First-principles data

When trigonal Co3Pd5Ni2 (P3m1, #156) is calculated with SevenNet-l3i5 (machine-learned potential), the shear modulus (Hill average) is 61.15 GPa, the Young's modulus (Hill average) is 165.6 GPa, the elastic constant C11 is 269.7 GPa, the elastic constant C12 is 158.1 GPa, the elastic constant C13 is 124.2 GPa and the elastic constant C33 is 349.0 GPa.